DFT results

ScMnFe [Imma]
functional: r²SCAN
mean Bader charge on scandium atoms: 1.44 e
mean Bader charge on manganese atoms: -0.54 e
mean Bader charge on iron atoms: -0.90 e

C12H14O16Zn3 [P-1]
functional: r2SCAN+rVV10
mean Bader charge on zinc atoms: 1.39 e
mean Bader charge on hydrogen atoms: 0.33 e
mean Bader charge on carbon atoms: 0.92 e
mean Bader charge on oxygen atoms: -1.24 e

triiron tetraselenide [C2/m]
functional: r²SCAN
mean Bader charge on iron atoms: 0.86 e
mean Bader charge on selenium atoms: -0.64 e

LiAg₃TiSe₄ [P4̄3m]
functional: r2SCAN+rVV10
mean Bader charge on lithium atoms: 0.92 e
mean Bader charge on silver atoms: 0.24 e
mean Bader charge on titanium atoms: 1.62 e
mean Bader charge on selenium atoms: -0.81 e